| formula | space group | functional | Hill-averaged shear modulus GH [GPa] | E_VRH [GPa] | second-order elastic constant C11 [GPa] | second-order elastic constant C12 [GPa] | second-order elastic constant C13 [GPa] | second-order elastic constant C33 [GPa] |
|---|---|---|---|---|---|---|---|---|
| TaNi6Cu | P-6m2 | PET-OMat-S (machine-learned potential) | 76.71 | 204.1 | 308.6 | 158.9 | 127.8 | 355.4 |
| BiScO3 | R3c | r2SCAN | 44.50 | 115.4 | 193.4 | 98.89 | 41.99 | 134.2 |